First-principles data

Al3Ru2 (#139), zinc diffusing by the vacancy mechanism, substituting for Ru, as a complex with a vacant Ru site
functional: DFT (r2SCAN)
Bader charge on Zn at the saddle point: -0.67 e
magnetic moment of Zn at the transition state: 0 μB
transition-state relaxation volume: 6.1 Å3
minimum Zn-Al distance at the transition state: 2.59 Å
minimum Zn-Ru distance at the transition state: 2.82 Å